First-principles data

When FeRbBr<sub>3</sub> (space group Amm2) is calculated with PBE, the formation enthalpy is -1.00 eV per atom.

When La2GaGe2 (space group Cmcm) is calculated with r2SCAN, the formation enthalpy is -0.88 eV per atom.

We ran r²SCAN+rVV10 on CdHgSrF<sub>6</sub> (space group P-6) and found that its formation enthalpy is -2.79 eV per atom.

When Cs2BiInI6 (space group Fm-3m) is calculated with r2SCAN, the formation enthalpy is -1.06 eV per atom.

When Nb3Si (space group Cmcm) is calculated with r2SCAN, the formation enthalpy is -0.45 eV per atom.

We ran r2SCAN on CrBa<sub>2</sub>S<sub>4</sub> (space group Cmcm) and found that its formation enthalpy is -1.64 eV per atom.

When ThCs<sub>2</sub>Br<sub>6</sub> (space group Fm-3m) is calculated with r²SCAN+rVV10, the formation enthalpy is -2.08 eV per atom.

We ran r2SCAN on CaLiSbO<sub>4</sub> (space group P2/m) and found that its formation enthalpy is -2.26 eV per atom.

We ran r2SCAN on PrPt3Hg5 (space group Amm2) and found that its formation enthalpy is -0.31 eV per atom.

We ran r2SCAN on LiMgH<sub>6</sub>B (space group C2) and found that its formation enthalpy is -0.28 eV per atom.

When FeSr<sub>2</sub>H<sub>6</sub> (space group Fm-3m) is calculated with r2SCAN, the formation enthalpy is -0.58 eV per atom.

When MnKTe<sub>2</sub> (space group I-4m2) is calculated with r2SCAN, the formation enthalpy is -0.74 eV per atom.

When wurtzite-stannite HgCu<sub>2</sub>GeS<sub>4</sub> (space group Pmn2<sub>1</sub>) is calculated with r2SCAN, the formation enthalpy is -0.38 eV per atom.

When Be<sub>4</sub>MoC<sub>3</sub> (space group R-3m) is calculated with r2SCAN, the formation enthalpy is -0.17 eV per atom.

We ran r²SCANh on Ac3O4(N3) (space group R-3m) and found that its formation enthalpy is -2.46 eV per atom.

We ran r2SCAN on GaCoCe (space group C2/m) and found that its formation enthalpy is -0.52 eV per atom.

We ran r²SCAN+rVV10 on RuBr2F2 (space group Cmmm) and found that its formation enthalpy is -1.20 eV per atom.

When BaSm2PtO5 (space group P4/mbm) is calculated with r2SCAN, the formation enthalpy is -2.92 eV per atom.

When PdS<sub>2</sub>O<sub>7</sub> (space group P2<sub>1</sub>/c) is calculated with r2SCAN, the formation enthalpy is -1.10 eV per atom.

We ran r²SCAN+rVV10 on BeLiAs (space group P4/nmm) and found that its formation enthalpy is -0.58 eV per atom.

When RhSi (space group P63/mmc) is calculated with r2SCAN, the formation enthalpy is -0.66 eV per atom. Measurements on RhSi (P213) find a formation enthalpy of -122.17 kJ/mol.

When IrRhO<sub>4</sub> (space group P2<sub>1</sub>/c) is calculated with r2SCAN, the formation enthalpy is -0.97 eV per atom.

When GeNF (space group Pca2<sub>1</sub>) is calculated with r²SCAN+rVV10, the formation enthalpy is -1.24 eV per atom.

When TcKBr<sub>5</sub> (space group C2/m) is calculated with r²SCAN+rVV10, the formation enthalpy is -0.91 eV per atom.